compound; space group; system; theory; calculated energy band gap [eV]
MgSc2C2; P-6m2; -0.5% biaxial strain in the (0001) plane; HSE; 0.64